First-principles data

crystal, case, method, remark, wavenumber of the soft transverse optical phonon polarised along a [1/cm], wavenumber of the soft transverse optical phonon polarised along b [1/cm], soft-mode frequency (E ∥ c) [1/cm], ratio of the soft-mode dielectric strength to the ionic permittivity along a, soft-mode fraction of the ionic dielectric constant along b, c-axis soft-mode contribution normalized to the c-axis ionic dielectric constant
"BaZrO3 (perovskite, 8 f.u.) with In-for-Zr substitution (×1) and interstitial H (×1)", "min-energy config. found, stress = 0, SG Pm, axes apc ≤ bpc ≤ cpc", r²SCAN+rVV10, this method missed its lab check, 116, 97, 125, 0.30, 0.13, 0.12
"BaZrO3 (perovskite, 8 f.u. cell, 1 C in place of Zr)", "relaxed to zero stress, R3m symmetry, referred to the pseudocubic cell with a ≤ b ≤ c", r²SCAN+rVV10, "this method missed its lab check; the cell is polar, so this may be a frozen ferroelectric's response; its symmetry isn't settled", 19, 19, 19, 0.41, 0.41, 0.41
perovskite BaZrO3 with 1 Ga for Zr and 1 Nb for Zr in 8 formula units, "lowest arrangement found, stress-free, space group C2/m, pseudocubic axes a ≤ b ≤ c", r²SCAN+rVV10, this method missed its lab check; its symmetry isn't settled; its force constants are noisier than usual, 110, 110, 62, 0.22, 0.22, 0.36
perovskite BaTiO3 with 2 Bi for Ba and 2 Sc for Ti in 8 formula units, "one quasi-random cell, stress-free, space group Cm, pseudocubic axes a ≤ b ≤ c", DFT (PBEsol), "the same calculation in r2SCAN+rVV10 missed its lab check; the cell is polar, so this may be a frozen ferroelectric's response", 62, 62, 44, 0.14, 0.14, 0.17
"zinc-doped TiO2 in the rutile phase (1 Zn replacing Ti, 1 Zn interstitial, 8-f.u. cell)", "lowest-energy arrangement identified, zero stress, space group P1, ideal rutile cell setting with a ≤ b", DFT (PBEsol), "the same calculation in r2SCAN+rVV10 missed its lab check; functionals give different forms of the rutile cell; functionals disagree on whether it's polar; the cell is polar, so this may be a frozen ferroelectric's response; undoped rutile TiO2 comes out much too soft", 147, 147, 241, 0.16, 0.11, 0.13
"SrTiO3 (perovskite, 8 f.u. cell, 4 Ba in place of Sr)", "one quasi-random cell, (111) film at 0% biaxial strain, space group Cc, pseudocubic axes a ≤ b ≤ c", DFT (LDA), "the same calculation in r2SCAN+rVV10 missed its lab check; for one orientation of the dopants; the cell is polar, so this may be a frozen ferroelectric's response; r2SCAN+rVV10 missed a lab check of how strain shifts anatase's soft mode; omits the quantum motion that keeps real SrTiO3 non-polar", 82, 82, 82, 0.53, 0.14, 0.14
"perovskite BaTiO3:La,Na (1 La_Ba + 1 Na_Ba per 8 f.u.)", "minimum-energy configuration among those sampled, fully optimized, Cm symmetry, a ≤ b ≤ c in pseudocubic notation", DFT (LDA), "the same calculation in r2SCAN+rVV10 missed its lab check; the cell is polar, so this may be a frozen ferroelectric's response", 74, 78, 78, 0.64, 0.26, 0.26
rock-salt MgO with 1 Ga and 1 Li on Mg sites in a 16-formula-unit supercell, "zero-stress geometry in I4/mmm, lowest-energy atomic arrangement found, axes chosen so that apc ≤ bpc ≤ cpc", DFT (LDA), the same calculation in r2SCAN+rVV10 missed its lab check, 374, 374, 372, 0.15, 0.15, 0.18